DFT results

## amorphous multicomponent oxide with In, Ga and Zn cations in a mole ratio of 2:1:3, O atom (bonded to 1 In, 1 Ga and 2 Zn; 3.02 Å from the defect) at an O vacancy holding two H (charge +2; as one H on metal and a hydroxyl; the missing O was bonded to 1 In and 3 Zn; nearest metals Zn at 1.7 Å, Zn at 2.2 Å, Zn at 2.2 Å, In at 2.5 Å and Zn at 3.0 Å)
LAK on r2SCAN geometries results
remark: such values missed their lab check; a learned potential made the glass
¹⁷O quadrupolar coupling constant C_Q: 3.83 MHz

## N interstitial at the Σ9 [1-10](114) symmetrical tilt boundary in bcc Mo, 0 K tensile test normal to the GB at fixed cross section, one N solute per 0.21 nm² of GB, bicrystal model with 36 sites, 4.5 Å smallest width and 14 Å GB spacing, elongation relative to the clean bicrystal, tension positive
DFT-PBEsol results
normal stress at 0% elongation: -3.8 GPa
normal stress at 3% elongation: 8.6 GPa
normal stress at 6% elongation: 18.3 GPa
normal stress at 9% elongation: 25.6 GPa
normal stress at 10.5% elongation: 28.5 GPa
normal stress at 11.25% elongation: 29.7 GPa

## CHCHCHCCCHO* → CCHCHCCCHO* + H* on Rh(211)
harmonic transition-state theory on RPBE//rev-vdW-DF2 results
log10 of the forward rate coefficient in s⁻¹ at 200 °C: 9.1
log10 of the forward rate coefficient in s⁻¹ at 300 °C: 9.8
log10 of the forward rate coefficient in s⁻¹ at 400 °C: 10.3
log10 of the backward rate constant in site⁻¹ s⁻¹ at 300 °C and unit coverages: 5.6

## bare RuAl (110) substrate, surface Ru atom (bonded to 6 Al and 4 Ru, and to O of the adsorbate; 0.1 Å above the adsorbate-free surface's top heavy atom) beside intact adsorbed WOCl4, surface coverage 1.00 nm⁻²
r2SCAN ΔSCF on r2SCAN+rVV10 geometries results
remark: its lab check passed, but had no case like this; at best metastable, as a reacted form is lower
Ru 3d5/2 core-level shift with respect to the substrate line: 0.03 eV
initial-state contribution to the Ru 3d5/2 core-level shift relative to the substrate peak: 0.16 eV
relaxation contribution to the Ru 3d5/2 chemical shift with respect to the substrate peak: -0.13 eV

## polar orthorhombic (Pca21) Hf0.5Zr0.5O2 with La on 12.5% of the cation sites and compensating vacancies on 3.12% of the O sites, stress-free, one quasi-random Hf14Zr14La4O62 cell
r2SCAN+rVV10 results
theoretical density: 7.923 g/cc
effective polar phonon frequency: 268 cm-1

## baddeleyite (ZrO2), Pd in an interstitial position (Pd_{i})
r2SCAN with HSE06 band edges results
remark: a lower state may be missing
zero-phonon line energy E_ZPL for capture of a hole by the defect with charge 0: 2.98 eV
Franck–Condon relaxation energy on hole trapping by the 0 charge state: 1.38 eV
mean energy of the phonons coupled to hole capture by a centre of charge 0: 40 meV
crossing-point barrier for nonradiative multiphonon hole capture by the center in charge state 0: 0.47 eV
emission FWHM at 300 K for hole capture in charge state 0: 0.69 eV

## gas-phase dissociative electron attachment e⁻ + SiF2(OtBu) → SiF2 + OtBu⁻
ωB97M-V//ωB97X-D3(BJ) results
remark: not checked against measurements
0 K thermochemical threshold energy: 0.96 eV

## layered hexagonal (held flat) Al0.75Sc0.25N with O on 12.5% of the anion sites and compensating vacancies on 4.17% of the cation sites, stress-free, one quasi-random Al34Sc12N42O6 cell
DFT-r2SCAN results
remark: the same calculation in HSE06 missed its lab check
calculated E_gap (counting any defect levels): 2.52 eV

## gas-phase dissociation InF3(NHMe2) → InF3 + HNMe2
PBE0-D3(BJ)//ωB97X-D3(BJ) results
remark: not checked against measurements
bond dissociation energy at 0 K: 1.63 eV

## amorphous Si2N2O substrate exposing 1.7 NH2, 3.4 OH and 3.4 NH sites per square nanometer, reaction O-H* + Si2H6 → O-SiH3* + SiH4, slab cell with a surface area of 1.18 nm²
r2SCAN+rVV10 results
remark: this method missed its lab check on barriers; its edge-sharing tetrahedra may be unusually reactive; one patch of a glass that a learned potential made; the slab has a lower form
activation energy from the adsorbed state: 1.67 eV
ETS − E(separated reactants): 1.20 eV

## amorphous multicomponent oxide with In, Ga and Zn cations in a mole ratio of 2:1:1, O atom (bonded to 2 In, 1 Ga and 1 Zn; 3.85 Å from the defect) at interstitial H (charge -1; as H on metal; nearest metals In at 1.8 Å, Ga at 2.4 Å, In at 2.6 Å, In at 3.2 Å and Zn at 3.4 Å)
LAK on r2SCAN geometries results
remark: such values missed their lab check; a learned potential made the glass; usually not the lowest form at this charge; includes a lasting rearrangement of the glass
¹⁷O quadrupolar coupling constant C_Q: 1.82 MHz

## polar orthorhombic HfO2 (space group Pca2₁), (111) orientation, -2% biaxial strain, uniform P reversal, polar ↔ spacer layer exchange
DFT (LDA) results
remark: the same calculation in r2SCAN+rVV10 missed its lab check; real films switch at far lower fields
forward intrinsic coercive field (maximum-slope estimate from the switching path): 16.0 MV/cm
Ec,int from the path's maximum slope, backward direction: 16.0 MV/cm

## one Sn atom on a free-standing graphene membrane with a F-terminated nanopore made by removing one six-membered ring, with 6 rim atoms bearing one F each
rev-vdW-DF2 on r2SCAN+rVV10 geometries results
remark: the same calculation in r2SCAN+rVV10 missed its lab check; the highest hop lies on one face, not in the crossing
transition-state energy for penetration relative to the free atom: -0.05 eV
transition-state energy for passing through the sheet, relative to an adatom on the pristine sheet: 0.42 eV

## bixbyite In2O3, Ga-on-In substitution (Ga_{In}), lattice site of multiplicity 8 and Wyckoff letter a, bonded to 6 O, bond lengths averaging 2.18 Å
DD-RSH-CAM results
remark: this charge state isn't settled
dNN(Ga–O) at q = +2: 1.86 Å
off-centre displacement of the Ga atom at charge +2: 0.33 Å
dNN(Ga–O) at q = 0: 2.05 Å
off-centre displacement of the Ga atom at charge 0: 0.00 Å

## hydrogen interstitial (H_i) in low-density amorphous InGaZnO4, density 5.24 g/cc, model 7 (168 atoms/cell), Fermi level at EC, reservoir ½H2
HISS results
remark: a learned potential made the glass; not checked against measurements
E_form (q = +1, most stable site): -0.34 eV
formation energy E_f at the most favorable site for charge -1, with the -1 state restricted to the hydride: 0.01 eV

## first intermediate in the aqueous cleavage of the Si-O bond of Si(OH)3-OSi(OH)3 (a cluster model of SiO2) by water (helped by acetic acid), 3 further explicit waters, etchant at 1 mol/L, associative path; at this point: adduct
B3LYP-D4/C-PCM results
Si-O bond distance (bond to the leaving group): 1.790 Å

## Ge on Sn's site beside a vacancy of S in free-standing monolayer 1T-SnS2
DFT-HSE06 results
remark: not checked against measurements
formation energy when neutral (from diamond-structure Ge, α-Sn and α-S): 2.28 eV

## the reaction SiH2CH3* → SiHCH3* + H* on Si-terminated NiSi2(111)
optB88-vdW//rev-vdW-DF2 results
remark: not checked against measurements
energy of reaction with all species adsorbed separately: 0.15 eV

## Br-exchanged β-Si3N4(0001) (initially 6.0 NH2 and 6.0 NH per nm², 6.0 NH2 per nm² replaced by Br), A = 1.50 nm² per surface cell
r2SCAN+rVV10 results
number of broken back bonds per cell: 0.0

## Ru(0001), with a quarter layer of O in hcp hollows (2×2), surface O atom (bonded to 2 Ru, and to C of the adsorbate; 0.6 Å above the adsorbate-free surface's top heavy atom) beside intact adsorbed benzaldehyde, coverage 0.99 per nm²
r2SCAN+rVV10 results
remark: a bond of the surface opens
shortest O–Ru bond: 2.11 Å
longest O-Ru bond distance: 2.16 Å
interatomic distance of the O-C bond (substrate to adsorbate): 1.45 Å

## Si(100)-(2×1):H, one H per surface dimer atom, reaction Si-H* + AlEt3 → Si-AlEt2* + C2H6 (ligand exchange on a hydrogen-ended surface), lateral cell area of 1.18 nm²
RPBE//r2SCAN+rVV10 results
remark: not checked against measurements
adsorption energy before reaction (negative if bound): 0.44 eV
energy change on going from the separated reactants to the separated products: -0.48 eV
reaction energy to the adsorbed product state, referenced to the separated reactants, before desorption: -0.06 eV
ΔE_des of the gaseous product: -0.42 eV

## amorphous In-Ga oxide (In:Ga = 1:1), In atom (bonded to 5 O at 2.04 to 2.21 Å), defect-free, quenched sample 1
DFT-r2SCAN results
remark: such values missed their lab check, which had only other elements; a learned potential made the glass
QCC C_Q for In-115: -150 MHz
quadrupolar asymmetry parameter ηQ: 0.52

## gas-phase reaction MoO2Br2 + SiH(OSiH3)3 → MoH(O)(OSi(OSiH3)3)Br2, second reactant: a molecular model of a hydride; surface modeled: silica
transition-state theory with Eckart tunneling on PW6B95-D3(BJ)//ωB97X-D3(BJ) results
remark: not checked against measurements
log10(k∞/cm³ molecule⁻¹ s⁻¹) at 100 °C: -24.6
log10(k∞/cm³ molecule⁻¹ s⁻¹) at 200 °C: -22.9
log10(k∞/cm³ molecule⁻¹ s⁻¹) at 300 °C: -21.7
log10(k∞/cm³ molecule⁻¹ s⁻¹) at 400 °C: -20.9

## RuO4 adsorbed at the bare (101) facet of anatase-phase TiO2, 0.86 intact molecules per nm²
r2SCAN+rVV10 results
remark: not checked against measurements
adsorption energy, negative when adsorption is favourable: -0.84 eV

## Al/Ni-terminated NiAl(110) with adsorbed CH3C
rev-vdW-DF2 results
remark: this method missed its lab check
formation energy w.r.t. CH4(g) + H2(g): 2.10 eV

## aqueous cleavage of the Ti-N bond of Ti(NH2)3-NHTi(NH2)3 (a cluster model of a nitrogen-rich nitride of Ti) by acid hydrolysis with H3O⁺, hydrolysis in 1 M etchant with 3 extra explicit solvent waters
ωB97M-V/SMD//B3LYP-D4 results
remark: this method missed its lab check; the metal has fewer neighbors than in many solids, so may react far more easily than its film; the metal may hold too few waters; ωB97M-V's barriers on metals are below measured ones; forms with a further bridge, which can be much lower, were left out
ΔG‡ component at 25 °C from the electronic energy in vacuum: -22.5 kJ/mol
continuum solvation term of the activation Gibbs energy ΔG‡ at 25 °C: 74.2 kJ/mol
zero-point energy contribution to the Gibbs free energy of activation at 25 °C: -4.5 kJ/mol
thermal enthalpy term ΔH‡_therm of the Gibbs energy of activation at 25 °C: -1.9 kJ/mol
entropy correction (-TΔS) to the Gibbs activation energy at 25 °C: 4.9 kJ/mol

## gas-phase dissociation SiCpMe → SiCp + CH3
CCSD(T)//ωB97X-D3(BJ) results
remark: not checked against measurements
bond dissociation energy at 0 K: 2.95 eV

## SiC (F-43m), thallium at a substitutional silicon site at the extrinsic stacking fault on the (111) plane, charge state -1
HSE06 on r2SCAN geometries results
remark: not checked against measurements
dopant segregation energy at the site closest to the fault plane, taken from the side of the polar fault with the lower dopant energy, negative values meaning segregation is favored: 0.134 eV
minimum segregation energy over sites near the planar fault, for the side of the polar fault on which the defect has the lower energy, negative if bound to the fault: -0.024 eV

## reaction Ti(N(CH3)2)2(NH2)* → Ti(N(CH3)2)(NH2)* + N(CH3)2* on N/Ti-terminated TiN(100)
r2SCAN+rVV10//rev-vdW-DF2 results
remark: this method puts whole depositions too far uphill
energy of reaction with all species adsorbed separately: 0.73 eV

## wurtzite-structure Al0.75Sc0.25N with 6.25% cation-site occupancy by germanium and 2.08% charge-compensating metal-site vacancies, fully relaxed Al32Sc12Ge3N48 supercell, one special quasi-random structure
r2SCAN+rVV10 results
effective coordination number of N: 3.7
average bond length lav of N: 1.925 Å

## zinc-blende InP (F-43m), Nb on In's site, charge +2
DFT-PBEsol results
remark: from a small supercell, whose images affect the defect strongly
d_Nb–P (4 nearest P): 2.40 Å
stretching force constant between niobium and each of its 4 nearest phosphorus atoms: 9.0 eV/Å²

## gas-phase dissociative ionization e⁻ + Si(vinyl)F3 → Si(vinyl)F2 + F⁺ + 2 e⁻
PBE0-D3(BJ)//ωB97X-D3(BJ) results
remark: not checked against measurements
0 K thermochemical threshold energy: 24.17 eV